MgCd2Sn3O6 in P1, N substituting for O (next to 2 Cd and 2 Sn), 1 in 12 by rVV10 (remark: doubtful: it relaxed to a cell whose proportions differ from the given one's by over 8%) → computed max. energy gap near EF 1.017 eV, computed HOMO-LUMO energy gap ΔEHL 0.000 eV
ordered AlAs0.5Sb0.5 in I-42d, tetragonal, Ga_Al, site fraction 1/20 by LMBJ → computed max. energy gap near EF 1.849 eV, computed HOMO-LUMO energy gap ΔEHL 1.849 eV